Q: What does r2SCAN+rVV10//rev-vdW-DF2 give for the bimolecular surface reaction of RuF5 and AlH2 adsorbates to RuF4 and AlH2F adsorbates on the (0001) face of ruthenium (remark: the same calculation in rev-vdW-DF2 missed its lab check; further bonds break past the saddle)?
A: The transition-state energy relative to the separately adsorbed reactants is 0.11 eV.

Q: What does rev-vdW-DF2 give for the elementary step MoO2(CH3)Br* + H* → MoO2Br* + CH4* on Mo(110) (remark: this method missed its lab check; only an estimate, as no saddle converged)?
A: The transition-state energy relative to the separately adsorbed reactants is 1.66 eV.